Within r2SCAN+rVV10, a gain peak (mostly the C-H stretch of CH bonded to two C) in the infrared difference spectrum (after less before, reacting groups only, field normal to the surface, 20 cm-1 line width) of the step O-H* + SiPh(OMe)3 → O-SiPh(OMe)2* + MeOH on hydroxylated α-Al2O3(0001), with 15.3 bridging OH per nm² (1.4 nm² cell) (remark: such values missed their lab check in r2SCAN+rVV10; the product may have lower forms) is found to have a harmonic normal-mode frequency of 3169 cm-1.

Within transition-state theory on RPBE, a single Mg adatom at an A step (with a square microfacet) of Ni(111) (remark: the same calculation in r2SCAN+rVV10 missed its lab check on barriers) is found to have a step-down hop rate per path at 25 °C of 18000 s⁻¹, a step-down hop rate per path at 100 °C of 790000 s⁻¹, a step-down hop rate per path at 250 °C of 5.9e+07 s⁻¹ and a step-down hop rate per path at 400 °C of 6.4e+08 s⁻¹.

Within LDA, polar orthorhombic (Pca21) ZrO2 with Sc on 6.25% of the cation sites and Cl on 3.12% of the anion sites (stress-free, one quasi-random Zr30Sc2O62Cl2 cell, uniform polarization reversal with the polar and spacer layers swapping roles) (remark: not checked against measurements) is found to have an energy barrier for polarization reversal of 71.7 meV per formula unit, an energy difference between the reversed and initial states at fixed dopant positions of 64.8 meV per formula unit and a Ps = ΔP/2 along the c axis of 49.2 μC cm⁻².

WF6 on GaN(10-10) with every surface Ga bonded to one F and every surface N bonded to one H (coverage 1.01 per nm², intact) was studied in HSE06-D3//r2SCAN+rVV10 (remark: not checked against measurements), where its adsorption energy, defined as E(adsorbate/surface) − E(surface) − E(free adsorbate) equals -0.51 eV.

Within HSE06 on r2SCAN geometries, an O atom (bonded to 3 In and 1 Zn; to 2 In and 1 Zn without the defect; 2.63 Å from the defect) at interstitial H (charge -1; as H on metal; nearest metals Zn at 1.7 Å, Zn at 1.8 Å, Ga at 3.1 Å, Zn at 3.1 Å and Ga at 3.2 Å) in In-Ga-Zn oxide (amorphous, 3:2:1 metal atomic ratio) (remark: such values missed their lab check; a learned potential made the glass; usually not the lowest form at this charge) is found to have a nuclear quadrupole coupling constant C_Q of ¹⁷O of 2.09 MHz.

An O atom (bonded to 4 Zn; 3.70 Å from the defect) at an O vacancy with one H 3.7 Å away (charge -1; as H on metal; the missing O was bonded to 2 Ga and 1 Zn; the metals nearest to the vacant site are Zn at 1.4 Å, In at 1.9 Å, Zn at 2.3 Å, Ga at 3.0 Å and Zn at 3.3 Å) in In-Ga-Zn oxide (amorphous, 1:1:2 metal atomic ratio) was studied in r2SCAN (remark: not checked against measurements; a learned potential made the glass; metals trap two of the electrons, and in HSE06 such forms are almost never as stable as charge +1; without the cell's charged background, about 0.2 eV higher per unit of positive charge; with the core hole its sign may differ), where its initial-state contribution to the O 1s binding energy shift from the average over O atoms in the defect-free film equals -0.32 eV and its O 1s BE shift (initial state only, same atom, defective minus pristine) equals -0.34 eV.

a shorted capacitor of wurtzite Al0.67Sc0.33N (0001) between Ti-ended TiN(111) electrodes (8 cation planes thick, ordered alloy with zigzag chains of the rarer cation, rock-salt TiN strained to fit the film, abrupt single-domain model, with Nb in place of the metal of the electrode's first plane at its top interface, polarized away from the top interface) was studied in PBEsol on r2SCAN+rVV10 geometries (remark: not checked against measurements; the electrode is strained by up to 5.6%), where its through-thickness electric field in the film (positive along P, negative against it) equals 5.4 MV/cm.

An O atom (neighbours Ga at 1.87 Å (which has 4 O), Zn at 1.97 Å (4 O), In at 2.13 Å (5 O)) in In-Ga-Zn oxide (amorphous, 3:1:2 metal atomic ratio) (defect-free, quenched sample 5, 1 eV broadening, energy scale calibrated to ZnO's measured peak) was studied in r2SCAN with a full core hole (remark: such values missed their lab check; a learned potential made the glass), where its O K-edge absorption onset at a cross section of 0.25 Mb equals 532.00 eV, its O K-edge XAS centroid (528–548 eV) equals 538.51 eV, its oxygen K-edge absorption peak energy (1st of 3 peaks) equals 534.4 eV, its absorption peak position E_peak at the O K edge (peak 2 of 3) equals 539.0 eV and its O K-edge XANES peak position (peak 3 of 3) equals 546.1 eV.

Within HSE06 on r2SCAN+rVV10 geometries, h-BN-like ZnO with 2.08% Sn and 2.08% compensating vacancies on the cation sublattice, constrained to be planar (stress-free, one quasi-random Zn46SnO48 cell) (remark: not checked against measurements) is found to have a valence-band-edge shift from the wurtzite phase, referenced to the anions of -0.47 eV and a lowest unoccupied level relative to that of the wurtzite phase, aligned at the anions of 0.07 eV.

Within PBEsol on r2SCAN geometries, N on O's site (2.1 Å into the monoclinic HfO2(010) from the electrode's outer plane; nearest its centre are N at 0.0 Å, Ti at 1.8 Å and Hf at 2.2 Å) in a stack of TiN(001)/m-HfO2(010)/TiN(001) stack with 3.7 extra O atoms per nm² (remark: atoms' shifts narrowly missed their lab check; one small model of the interface) is found to have a defect-induced O 1s core-level binding-energy shift without final-state effects, for an individual atom 2.8 Å from the defect centre of 0.01 eV, an initial-state ΔBE(O 1s) due to the defect (single atom, lower ΔBE of 2 site types 2.9 Å from defect center) of -0.08 eV, an initial-state O 1s BE shift due to the defect for the atom with the higher of 2 distinct values 2.9 Å from its center of 0.03 eV, a defect-induced N 1s core-level binding-energy shift without final-state effects, for an individual atom 2.9 Å from the defect centre of -0.04 eV, a defect-induced N 1s core-level binding-energy shift without final-state effects, for an individual atom 3.0 Å from the defect centre of -0.03 eV and a defect-induced O 1s core-level binding-energy shift without final-state effects, for an individual atom 3.0 Å from the defect centre of -0.04 eV.

An O atom (bonded to 1 In and 2 Ga at 1.85 to 2.20 Å) in amorphous In-Ga mixed oxide with a molar In-to-Ga ratio of 1:1 (defect-free, quenched sample 8) was studied in LAK on r2SCAN geometries (remark: such values missed their lab check; a learned potential made the glass), where its nuclear quadrupole coupling constant C_Q of ¹⁷O equals 5.33 MHz.

a 2-atom Sn nanocluster on the clean (10-10) face of wurtzite-type ZnO (lowest form found, unreacted with the surface) was studied in rev-vdW-DF2 (remark: the same calculation in r2SCAN+rVV10 missed its lab check; rests on an intact structure that is metastable against reacting with the surface), where its binding energy per atom relative to isolated adatoms (positive = bound) equals 0.36 eV and its adatom detachment energy (one atom, final state an isolated adatom) equals 0.72 eV.